| compound | space group | system | theory | D(E) averaged from about 0.4 eV below to about 0.4 eV above EF [states/eV per atom] |
|---|---|---|---|---|
| barium lanthanum sulfide (Ba3LaS4) | P2/c, no. 13 | neutral missing barium atom (site 2 of 3), 32-site supercell | TM | 0.238 |